Compound; Method; N(E) within ~0.2 eV of EF [states/eV per atom]; Spin polarization near the Fermi level [%]; max. atomic spin moment ms [μ_B]
vanadium(IV) oxide(R); PBE; 0.483; 90.91; 0.914